zinc silicon nitride (space group No. 156), (11-20)-oriented surface, 4.6 Å slab
functional: HSE06@PBE
theoretical electronic band gap: 2.5 eV

MoPt2-type VPt2, (001)-oriented surface, 4.2 Å slab
functional: PET-OMAD-S (machine-learned potential)
E_surf: 2.5 J m⁻²